* Cd4SeSTe2 in Pm, -2.4% biaxial strain in the (001) plane: r2SCAN meta-GGA E_strained − E_unstrained 8.034 meV/atom, mean biaxial stress (tension positive) -1.590 GPa
* Mg4ZnO5 in R-3m, +3% biaxial strain in the (10-10) plane: SevenNet-l3i5+D3(BJ) (machine-learned potential) E_strained − E_unstrained 15.89 meV/atom, mean biaxial stress (tension positive) 8.619 GPa
* In2NAs in P3m1, +1.5% biaxial strain parallel to (0001), zero out-of-plane strain: PET-OMat-S (machine-learned potential) E_strained − E_unstrained 4.294 meV/atom, mean biaxial stress (tension positive) 1.994 GPa
* GeSi2O6 in C222, under uniaxial strain of +0.5% in the [100] direction: MACE-MPA-0 (machine-learned potential) E_strained − E_unstrained 0.146 meV/atom, tension-positive uniaxial stress 0.633 GPa
* WMoS2Se2 in Cm, sheared by +1.2% between the [010] and [001] axes: PBE+D3(BJ) E_strained − E_unstrained 0.709 meV/atom, τ 1.028 GPa
* T-La2CuO4 in I4/mmm, +2% biaxial strain in the (001) plane: SevenNet-0 (machine-learned potential) E_strained − E_unstrained 7.483 meV/atom, mean biaxial stress (tension positive) 4.122 GPa
* La5Pb3 in P6_3/mcm, biaxial ε∥ = +1.2%, (0001) plane: PET-MAD-S 1.6 (machine-learned potential) E_strained − E_unstrained 1.995 meV/atom, mean biaxial stress (tension positive) 0.733 GPa
* W2SSe3 in Pmn2_1, sheared by +5.4% between the [100] and [010] axes: r2SCAN+D3(BJ) E_strained − E_unstrained 2.804 meV/atom, τ 0.751 GPa
* TaNO in C2/m, -1.6% uniaxial strain along [100]: MACE-MPA-0 (machine-learned potential) E_strained − E_unstrained 2.605 meV/atom, tension-positive uniaxial stress -3.793 GPa
* Sc2InGaO6 in R3, biaxial ε∥ = +0.5%, (0001) plane: DFT (PBEsol) E_strained − E_unstrained 0.528 meV/atom, mean biaxial stress (tension positive) 1.736 GPa
* Sb2O3 in Pccn, +1% biaxial strain parallel to (010), zero out-of-plane strain: MACE-MPA-0 (machine-learned potential) E_strained − E_unstrained 0.620 meV/atom, mean biaxial stress (tension positive) 0.513 GPa
* Ge2Si3 in R-3m, biaxial ε∥ = +4.5%, (11-20) plane: Tersoff (force field) E_strained − E_unstrained 45.85 meV/atom, mean biaxial stress (tension positive) 7.251 GPa
* Pt5Ni3Ge2Si6 in Pm, +2.4% uniaxial strain along [100], other dimensions held: PET-OMat-S (machine-learned potential) E_strained − E_unstrained 5.399 meV/atom, tension-positive uniaxial stress 4.814 GPa
* Ba2F2ClI in P4mm, under uniaxial strain of +1% in the [110] direction: DFT-LDA E_strained − E_unstrained 0.450 meV/atom, tension-positive uniaxial stress 0.587 GPa
* NbTi3Si2Ge2 in Pmmm, under uniaxial strain of +2.25% in the [010] direction: DFT (PBEsol) E_strained − E_unstrained 2.529 meV/atom, tension-positive uniaxial stress 2.977 GPa
* KTlAl2F8 in Cmmm, +2% biaxial strain in the (001) plane, other dimensions held: PET-OMat-S (machine-learned potential) E_strained − E_unstrained 3.718 meV/atom, mean biaxial stress (tension positive) 1.998 GPa